Calculated properties

r²SCAN+rVV10 predicts that the band of the rock of CH2 bonded to C and N (mixed with the rock of CH3 bonded to C; rock of CH3 bonded to N; the higher in wavenumber of 2 such; one mode per cell) at the reacting site after the step O-H* + Hf(NEtMe)4 → O-Hf(NEtMe)3* + HNEtMe on Si(100)-(2×1), with one OH and one H on each dimer, and every OH on the same side of the row (1.2 nm² cell) (remark: not checked against measurements; this method's intensities are noisy on Si and Ge, and weak ones by twofold or more; the product may have lower forms) has an integrated IR absorption intensity per cell, polarised along the surface normal of 2.6 km/mol. DFT-PBEsol gives the band of the rock of CH3 bonded to N (mixed with the rock of CH3 bonded to C; the higher in wavenumber of 2 such; 2 modes per cell) at the reacting site after the step O-H* + O-Hf(NEtMe)3* → (O)2Hf(NEtMe)2* + HNEtMe (earlier: Hf(NEtMe)4 binds at O-H and loses NEtMe as HNEtMe) on amorphous SiO$_2$ surface carrying 4.1 × 10¹⁴ OH/cm² (1.5 nm² cell) (remark: not checked against measurements; one small patch, and a learned potential made the glass; the product may have lower forms) an integrated IR absorption intensity per cell, polarised along the surface normal of 39 km/mol.